Simulation summary

Al2O3(0001) (α phase, clean surface), Cl atom (bonded to Mo; one of 2 alike) of intact adsorbed MoOCl4, θ = 0.73 nm⁻² by PBEsol ΔSCF on r2SCAN+rVV10 geometries (remark: not checked against measurements; partly dissociated, with a bond stretched by over 18%; a bond of the surface opens; less sure, as electrons probably drifted into a level that the hole pulls down; a charge-transfer final state, so the main line may lie higher) → Cl 2p3/2 core-level shift with respect to Mo-bound Cl in gaseous MoOCl4 -1.68 eV
Mo(110) surface with a 1/2 ML (2×1) oxygen overlayer in threefold sites, Cl atom (bonded to Mo; one of 2 alike) of intact adsorbed MoO2Cl2, θ = 0.89 nm⁻² by r2SCAN ΔSCF on r2SCAN+rVV10 geometries (remark: not checked against measurements; partly dissociated, with a bond stretched by over 18%) → BE(Cl 2p3/2) + Φ(adsorbate-free surface) − BE(Cl 2p3/2, Cl bonded to Mo in MoO2Cl2 gas) -3.54 eV, initial-state contribution to the Cl 2p3/2 core-level shift relative to Cl bonded to Mo in gas-phase MoO2Cl2, with the work function of the adsorbate-free surface added -1.07 eV, screening term in ΔE_B(Cl 2p3/2) relative to Mo-bound Cl in MoO2Cl2(g), with the adsorbate-free work function φ added to the Fermi-referenced E_B -2.47 eV
hydroxylated (-111) face of monoclinic-phase HfO2 bearing 2.3 terminal and 2.3 bridging OH groups per square nanometer, Cl atom (bonded to Hf; one of 2 alike) of intact adsorbed HfCl4, θ = 0.76 nm⁻² by PBEsol ΔSCF on r2SCAN+rVV10 geometries (remark: not checked against measurements; partly dissociated, with a bond stretched by over 18%; at best metastable, as a reacted form is lower; a bond of the surface opens) → Cl 2p3/2 core-level shift with respect to Hf-bound Cl in gaseous HfCl4 -2.91 eV
Ru(0001), with a quarter layer of O in hcp hollows (2×2), Cl atom (bonded to Ta, and to 2 Ru of the surface) of intact adsorbed TaCl5, coverage 0.99 per nm² by PBEsol ΔSCF on r2SCAN+rVV10 geometries (remark: not checked against measurements) → shift in chlorine 2p3/2 binding energy, referred to the vacuum level by adding the adsorbate-free surface's work function, from that of Ta-bonded Cl lying 2.27 Å from its heavy neighbor in TaCl5 vapor -1.97 eV
H-terminated 4H-SiC(0001) (one H per surface Si), Cl atom (in Cl3Hf; bonded to Hf; Cl-Hf 2.29 Å; one of 2 alike) of the adsorbed product of the step Si-H* + HfCl4 → Si-HfCl3* + HCl, θ = 1.02 nm⁻² by r2SCAN ΔSCF on r2SCAN+rVV10 geometries (remark: not checked against measurements; the product may have lower forms) → Cl 2p3/2 core-level shift with respect to Hf-bound Cl in gaseous HfCl4 -1.58 eV, initial-state component of the Cl 2p3/2 binding energy shift with respect to Cl bound to Hf in gaseous HfCl4 -0.24 eV, final-state relaxation contribution to the Cl 2p3/2 chemical shift from chlorine bonded to hafnium in the free HfCl4 molecule -1.34 eV
clean InP(110) surface, Cl atom (bonded to Hf; one of 2 alike) of intact adsorbed HfCl4, θ = 0.68 nm⁻² by r2SCAN ΔSCF on r2SCAN+rVV10 geometries (remark: not checked against measurements) → Cl 2p3/2 core-level shift with respect to Hf-bound Cl in gaseous HfCl4 -2.51 eV, initial-state component of the Cl 2p3/2 binding energy shift with respect to Cl bound to Hf in gaseous HfCl4 -0.86 eV, final-state relaxation contribution to the Cl 2p3/2 chemical shift from chlorine bonded to hafnium in the free HfCl4 molecule -1.65 eV
clean NiAl(110) surface, Cl atom (bonded to Al and 2 Ni of the surface) of reacted WCl6 (split into Cl4W (on Al and Ni) and 2 × Cl (on Al and Ni)), θ = 1.08 nm⁻² by r2SCAN ΔSCF on r2SCAN+rVV10 geometries (remark: not checked against measurements; other products may be lower) → BE(Cl 2p3/2) + Φ(adsorbate-free surface) − BE(Cl 2p3/2, Cl bonded to W in WCl6 gas) -1.88 eV, initial-state contribution to the Cl 2p3/2 core-level shift relative to Cl bonded to W in gas-phase WCl6, with the work function of the adsorbate-free surface added 0.32 eV, screening term in ΔE_B(Cl 2p3/2) relative to W-bound Cl in WCl6(g), with the adsorbate-free work function φ added to the Fermi-referenced E_B -2.20 eV
α-cristobalite SiO2(101) slab with single (Q3) silanols at a coverage of 4.9 nm⁻², Cl atom (in CH3Cl2HfO; bonded to Hf; Cl-Hf 2.39 Å) of the adsorbed product of the step O-HfCl3* + MeOH → O-HfCl2(OMe)* + HCl (earlier: HfCl4 binds at O-H and loses Cl as HCl), θ = 0.61 nm⁻² by r2SCAN ΔSCF on r2SCAN+rVV10 geometries (remark: not checked against measurements; the product may have lower forms) → Cl 2p3/2 core-level shift with respect to Hf-bound Cl in gaseous HfCl4 -1.33 eV, initial-state component of the Cl 2p3/2 binding energy shift with respect to Cl bound to Hf in gaseous HfCl4 -0.79 eV, final-state relaxation contribution to the Cl 2p3/2 chemical shift from chlorine bonded to hafnium in the free HfCl4 molecule -0.54 eV
Ir(111)-(2×2)-O (θ = 1/4, fcc sites), Cl atom (bonded to Si, and to Ir of the surface) of intact adsorbed SiMe3Cl, θ = 0.98 nm⁻² by RPBE ΔSCF on r2SCAN+rVV10 geometries (remark: not checked against measurements; at best metastable, as a reacted form is lower) → core-level Cl 2p3/2 binding-energy shift (relative to Cl bonded to Si in gaseous SiMe3Cl, after adding the adsorbate-free surface's work function) -0.55 eV
bare RuAl(110), Cl atom (bonded to P, and to Ru of the surface) of intact adsorbed PCl3, coverage 1.00 per nm² by RPBE ΔSCF on r2SCAN+rVV10 geometries (remark: not checked against measurements; at best metastable, as a reacted form is lower) → BE(Cl 2p3/2) + Φ(adsorbate-free surface) − BE(Cl 2p3/2, Cl bonded to P in PCl3 gas) -2.90 eV
clean TiN(100) surface, Cl atom (in ClH2Si; bonded to Si, and to Ti of the surface) of reacted SiH2Cl2 (split into ClH2Si (on Ti) and Cl (on Ti)), θ = 0.86 nm⁻² by r2SCAN ΔSCF on r2SCAN+rVV10 geometries (remark: not checked against measurements; other products may be lower) → BE(Cl 2p3/2) + Φ(adsorbate-free surface) − BE(Cl 2p3/2, Cl bonded to Si in SiH2Cl2 gas) -4.14 eV, initial-state contribution to the Cl 2p3/2 core-level shift relative to Cl bonded to Si in gas-phase SiH2Cl2, with the work function of the adsorbate-free surface added -1.67 eV, screening term in ΔE_B(Cl 2p3/2) relative to Si-bound Cl in SiH2Cl2(g), with the adsorbate-free work function φ added to the Fermi-referenced E_B -2.47 eV
hydroxylated w-ZnO(0001) with a bridging OH coverage of 5.6 nm⁻², Cl atom (bonded to Mo, and to Zn of the surface; Cl-Mo 2.69 Å, Cl-surface Zn 2.34 Å) of intact adsorbed MoO2Cl2, θ = 0.92 nm⁻² by PBEsol ΔSCF on r2SCAN+rVV10 geometries (remark: not checked against measurements; the slab has an unscreened polarization field; partly dissociated, with a bond stretched by over 18%; a bond of the surface opens) → Cl 2p3/2 core-level shift with respect to Mo-bound Cl in gaseous MoO2Cl2 -4.61 eV
silicon (100) surface in the 2×1 reconstruction with one fluorine atom bonded to each dimer atom, Cl atom (in CH3AlCl; bonded to Al) of reacted AlMe2Cl (split into CH3AlClF (with F from the slab, on F) and CH3 (on Si)), θ = 0.85 nm⁻² by r2SCAN ΔSCF on r2SCAN+rVV10 geometries (remark: not checked against measurements; other products may be lower) → core-level Cl 2p3/2 binding-energy shift (relative to Cl bonded to Al in gaseous AlMe2Cl) -0.41 eV, initial-state part of the Cl 2p3/2 shift (relative to Cl bonded to Al in gaseous AlMe2Cl) 1.32 eV, final-state (screening) part of the Cl 2p3/2 shift (relative to Cl bonded to Al in gaseous AlMe2Cl) -1.73 eV
bare Co(0001), Cl atom (bonded to Hf, and to Co of the surface; one of 2 alike) of intact adsorbed HfCl4, coverage 1.19 per nm² by RPBE ΔSCF on r2SCAN+rVV10 geometries (remark: not checked against measurements) → BE(Cl 2p3/2) + Φ(adsorbate-free surface) − BE(Cl 2p3/2, Cl bonded to Hf in HfCl4 gas) -2.67 eV
adsorbate-free Cu(111), Cl atom (in Cl2OP; bonded to P, and to Cu of the surface) of reacted POCl3 (split into Cl2OP (on Cu) and Cl (on Cu)), θ = 1.14 nm⁻² by PBEsol ΔSCF on r2SCAN+rVV10 geometries (remark: not checked against measurements; other products may be lower) → BE(Cl 2p3/2) + Φ(adsorbate-free surface) − BE(Cl 2p3/2, Cl bonded to P in POCl3 gas) -3.52 eV
structurally distorted (100)-oriented cubic TaN with a bare surface, Cl atom (bonded to Ta of the surface; Cl-surface Ta 2.41 Å) of reacted Cl2 (split into 2 × Cl (on Ta)), θ = 0.65 nm⁻² by PBEsol ΔSCF on r2SCAN+rVV10 geometries (remark: not checked against measurements; the thin slab distorts; the surface is metastable, as it has a lower form; the slab is probably too thin, so it may be 0.4 eV off; other products may be lower) → ΔE_B(Cl 2p3/2) vs. Cl bonded to Cl in Cl2(g), Φ of the adsorbate-free surface added -5.95 eV
adsorbate-free W(110), Cl atom (in ClSi; bonded to Si) of reacted Si2Cl6 (split into ClSi (on W), Cl2Si (on W) and 3 × Cl (on W)), θ = 0.88 nm⁻² by RPBE ΔSCF on r2SCAN+rVV10 geometries (remark: not checked against measurements; other products may be lower) → BE(Cl 2p3/2) + Φ(adsorbate-free surface) − BE(Cl 2p3/2, Cl bonded to Si in Si2Cl6 gas) -2.62 eV
amorphous InGaZnO4 with 6.9 OH groups/nm², Cl atom (bonded to Si, and to In of the surface) of intact adsorbed Si2Cl6, θ = 0.86 nm⁻² by PBEsol ΔSCF on r2SCAN+rVV10 geometries (remark: not checked against measurements; one small patch, and a learned potential made the glass; the surface is metastable, as it has a lower form; at best metastable, as a reacted form is lower; a bond of the surface opens) → Cl 2p3/2 core-level shift with respect to Si-bound Cl in gaseous Si2Cl6 -1.88 eV
bare CoSi2(111), ending in a Si-Co-Si trilayer, Cl atom (bonded to Si and Co of the surface) of reacted SiH3Cl (split into SiH3 (on Co and Si) and Cl (on Co and Si)), coverage 0.91 per nm² by RPBE ΔSCF on r2SCAN+rVV10 geometries (remark: not checked against measurements; other products may be lower) → BE(Cl 2p3/2) + Φ(adsorbate-free surface) − BE(Cl 2p3/2, Cl bonded to Si in SiH3Cl gas) -2.33 eV
bare Al(111), Cl atom (in Cl4Mo; bonded to Mo, and to Al of the surface; one of 2 alike) of the adsorbed product of the step MoCl5 → MoCl4* + Cl*, coverage 0.91 per nm² by PBEsol ΔSCF on r2SCAN+rVV10 geometries (remark: not checked against measurements; the product may have lower forms) → BE(Cl 2p3/2) + Φ(adsorbate-free surface) − BE(Cl 2p3/2, Cl bonded to H in HCl gas) -4.29 eV
clean Cu2O(111) surface, Cl atom (in Cl3Hf; bonded to Hf) of the adsorbed product of the step HfCl4 → HfCl3* + Cl*, θ = 0.81 nm⁻² by r2SCAN ΔSCF on r2SCAN+rVV10 geometries (remark: not checked against measurements; another termination may be more stable; the surface is metastable, as it has a lower form; the product may have lower forms; less sure, as electrons probably drifted into a level that the hole pulls down) → Cl 2p3/2 core-level shift with respect to Hf-bound Cl in gaseous HfCl4 -2.66 eV, final-state relaxation contribution to the Cl 2p3/2 chemical shift from chlorine bonded to hafnium in the free HfCl4 molecule -1.43 eV
bare NiSi(010), in the setting Pnma, whose b is the shortest axis, Cl atom (bonded to Si of the surface) of reacted SiMeCl3 (split into CH3Cl2Si (on Ni and Si) and Cl (on Si)), coverage 0.89 per nm² by RPBE ΔSCF on r2SCAN+rVV10 geometries (remark: not checked against measurements; the thin slab distorts; the surface is metastable, as it has a lower form; other products may be lower) → core-level Cl 2p3/2 binding-energy shift (relative to Cl bonded to Si in gaseous SiMeCl3, after adding the adsorbate-free surface's work function) -2.92 eV
adsorbate-free Rh(111), Cl atom (in C2H6ClSi; bonded to Si, and to Rh of the surface) of reacted SiMe2Cl2 (split into C2H6ClSi (on Rh) and Cl (on Rh)), θ = 1.01 nm⁻² by RPBE ΔSCF on r2SCAN+rVV10 geometries (remark: not checked against measurements; other products may be lower) → core-level Cl 2p3/2 binding-energy shift (relative to Cl bonded to Si in gaseous SiMe2Cl2, after adding the adsorbate-free surface's work function) -1.95 eV
clean AlN(10-10) surface, Cl atom (in Cl3Si; bonded to Si, and to Al of the surface) of reacted SiCl4 (split into Cl3Si (on Al and N) and Cl (on Al)), θ = 1.08 nm⁻² by PBEsol ΔSCF on r2SCAN+rVV10 geometries (remark: not checked against measurements; other products may be lower) → Cl 2p3/2 core-level shift with respect to Si-bound Cl in gaseous SiCl4 -1.25 eV